Calculated properties

step in which adsorbed CH3C(O)O and adsorbed O react to give adsorbed CH2C(O)O and adsorbed OH on Ir(211); RPBE//rev-vdW-DF2; activation barrier with respect to the separately adsorbed reactants 2.49 eV
the reaction Ta(N(CH3)2)* + H* → Ta* + HN(CH3)2* on N-terminated ε-TaN(10-11); optB88-vdW//rev-vdW-DF2 (remark: the same calculation in rev-vdW-DF2 missed its lab check; the saddle is only one stage's, and another may be higher; DFT didn't follow the whole path); activation barrier with respect to the separately adsorbed reactants 2.35 eV
Mo(110) surface reaction step MoOF4(s) + AlH3(s) → AlH3F(s) + MoOF3(s), with (s) denoting an adsorbed surface species; rev-vdW-DF2 (remark: this method missed its lab check; a reactant or product has no intact minimum; further bonds break past the saddle); activation barrier with respect to the separately adsorbed reactants 0.41 eV
c-[C(CH(CH3)2)CHCC(CH3)(O)CHCH]* + O* → c-[C(CH(CH2)(CH3))CHCC(CH3)(O)CHCH]* + OH* on Ru(10-15); rev-vdW-DF2 (remark: this method missed its lab check); activation barrier with respect to the separately adsorbed reactants 1.39 eV
the reaction CCHCHCHC* + O* → CCHCHCC* + OH* on Rh(211); optB88-vdW//rev-vdW-DF2 (remark: the same calculation in rev-vdW-DF2 missed its lab check); activation barrier with respect to the separately adsorbed reactants 1.65 eV
surface reaction Al(C2H5)2* + RhCl(CO)2* ⟶ Al(C2H5)2Cl* + Rh(CO)2* on the Al/Rh-terminated RhAl(110) slab; r2SCAN+rVV10//rev-vdW-DF2 (remark: the same calculation in rev-vdW-DF2 missed its lab check); activation barrier with respect to the separately adsorbed reactants 0.41 eV
the reaction Ti(CH3)2* + H* → Ti(CH3)* + CH4* on Al-terminated Al3Ti(110); optB88-vdW//rev-vdW-DF2 (remark: the same calculation in rev-vdW-DF2 missed its lab check; the saddle is only one stage's, and another may be higher; a lower minimum lies just before the saddle; DFT didn't follow the whole path); activation barrier with respect to the separately adsorbed reactants 0.77 eV
reaction Ni(acac)2* + H* → Ni(acac)* + Hacac* on Ni/Si-terminated NiSi(111) precovered with 2.6 H per nm², 1.54 nm² cell, Hacac: acetylacetone (enol), acac: acetylacetonate; RPBE//rev-vdW-DF2 (remark: the layer rearranges into a higher form than its reference, and a lower one may exist; only an estimate, as no saddle converged); activation barrier with respect to the separately adsorbed reactants 1.41 eV